First-principles data

We ran TPSS on HgPbBaO₂Br₂ (space group No. 8) and found that its electron effective mass is 0.75 m_e.
We ran SevenNet-l3i5 (machine-learned potential) on In₂Pt₃ (space group No. 194) (+5.4% shear strain between [0001] and [11-20]) and found that its energy relative to the unstrained cell is 4.632 meV/atom and its shear stress is 1.397 GPa.
When Au₃Sr₄Sb (space group No. 139) (-2% biaxial strain in the (001) plane) is calculated with BLYP, the density of states within about 0.2 eV of the Fermi level is 0.576 states/eV per atom.
When PtLa₄PS₂ (space group No. 10) is calculated with GAM (remark: doubtful: it includes the strain energy of another functional's geometry), the formation energy is -1.30 eV/atom.
When Sr₁₀N₄SeS₃ (space group No. 1) (-2% biaxial strain in the (010) plane) is calculated with AM05, the calculated smallest direct gap is 0.970 eV.
We ran DFT-PBEsol on InAuNb (space group No. 194) and found that its bulk modulus is 156 GPa.
We ran r2SCAN+D3(BJ) on C₈H₂₀AuF₆N₄P (space group No. 12) (at 4 GPa) (remark: doubtful) and found that its electron effective mass is 1.56 m_e.
We ran DFT-r2SCAN on Pt₃VSe₆Te₂ (space group No. 156) and found that its magnetic moment is 0.13 μB/atom.
When Hf₂TeSH₂Br₂ (space group No. 6) is calculated with r2SCAN+D3(BJ), the volume is 19.5 Å³/atom.
When GaInAu₂Pt₄ (space group No. 123) is calculated with DFT (LDA), the density of states within about 0.4 eV of the Fermi level is 0.311 states/eV per atom.
We ran WC on GaNiPdHf (space group No. 216) and found that its density of states within about 0.2 eV of the Fermi level is 0.647 states/eV per atom and its mean Fermi velocity is 4.002 10⁵ m/s.
When GaSc₂F₉ (space group No. 164) (-2.4% uniaxial strain along [0001]) is calculated with DFT-HSE06 (remark: doubtful: two programs disagree under PBEsol), the electron effective mass is 4.03 m_e.
When AgCu₂AsSeS₃ (space group No. 8) is calculated with mBEEF, the median energy of the optical transitions is 1.813 eV.
We ran DFT-r2SCAN on Cr3Si-type Mo₃Si and found that its formation energy is -0.33 eV/atom. In experiments on it, the formation enthalpy is -113 kJ/mol.
When Pt₂NbCd (space group No. 123) is calculated with PET-OMAD-S (machine-learned potential), the lowest optical phonon at the zone centre (negative if imaginary) is 83.71 cm⁻¹.
When FeSi (space group No. 14) (+1.6% uniaxial strain along [100], other dimensions held) is calculated with PBEsol+DMFT, the largest lasting moment of a d shell in the paramagnet is 0.454 μB, the largest instantaneous moment of a d shell is 1.694 μB and the mass enhancement of the quasiparticles is 1.583.
When RuCr₃Nb₂Mn₂ (space group No. 47) is calculated with MACE-MPA-0 (machine-learned potential), the bulk modulus is 205 GPa.
When NbMo3CN3 (space group P3m1) is calculated with DFT-HSE06 (remark: doubtful: it includes the strain energy of another functional's geometry), the formation energy is -0.48 eV/atom.
When NpS₂ (space group No. 129) is calculated with DFT-r2SCAN, the density of states within about 0.2 eV of the Fermi level is 0.664 states/eV per atom, the spin polarisation near the Fermi level is 72.02 % and the largest spin moment on one atom is 3.579 μB.
We ran DFT-r2SCAN on PbCa₂O₄ (space group No. 139) and found that its hole mass (harmonic mean over directions) is 1.378 m_e.
We ran DFT-HSE06 on PtFe₂ (space group No. 164) and found that its magnetic moment is 2.35 μB/atom.
We ran DFT-r2SCAN on VTa₂HfO₈ (space group No. 21) (at 3 GPa) and found that its lattice constant a is 5.578 Å, its lattice constant b is 9.882 Å, its lattice constant c is 5.583 Å, its density is 7.763 g/cm³, its mean distance to the nearest neighbour is 1.992 Å and its shortest distance from O to its first shell of neighbours is 1.965 Å.
When RhRbCs₃O₄ (space group No. 8) (+5.4% shear strain between [010] and [100]) is calculated with DFT-r2SCAN, the mean distance to the nearest neighbour is 2.353 Å, the shortest distance from Rh to its first shell of neighbours is 1.914 Å and the longest distance from Rh to its first shell of neighbours is 1.923 Å.
When Ca2Au4AgSn3 (space group P-4m2) is calculated with DFT-HSE06, the formation energy is -0.44 eV/atom.
When W₃Ag (space group No. 225) (on the lattice of FeW3) is calculated with EAM (force field) (remark: without LO-TO splitting), the highest zone-center phonon is 234 cm-1.
When Sr2Zn4GeSi3 (space group P-4m2) (+2% biaxial strain in the (001) plane, other dimensions held) is calculated with OFR2, the density of states within about 0.2 eV of the Fermi level is 0.223 states/eV per atom, the energy relative to the unstrained cell is 7.065 meV/atom and the mean in-plane stress, positive in tension is 2.991 GPa.
When Ga₂Ti₅ZrO₂ (space group No. 38) is calculated with HISS, the volume is 13.7 Å³/atom.
We ran MACE-MPA-0 (machine-learned potential) on RuTiHf₂ (space group No. 123) (+1.5% biaxial strain in the (001) plane, other dimensions held) and found that its energy relative to the unstrained cell is 7.892 meV/atom and its mean in-plane stress, positive in tension is 4.434 GPa.
When Ge4SO7 (space group R3) is calculated with DFT-HSE06 (remark: doubtful: it includes the strain energy of another functional's geometry), the formation energy is -1.09 eV/atom.
We ran vdW-DF-C09 on TaCo (space group R-3m) (remark: doubtful: it includes the strain energy of another functional's geometry) and found that its formation energy is 0.22 eV/atom.
When AlCuTe₂ (space group No. 160) is calculated with DFT-PBEsol, the calculated band gap is 0.00 eV. When AlCuTe2 (I-42d) is measured, the band gap is 2.06 eV.
We ran AM05 on In₃Pt₂ (space group No. 164) and found that its volume is 19.9 Å³/atom.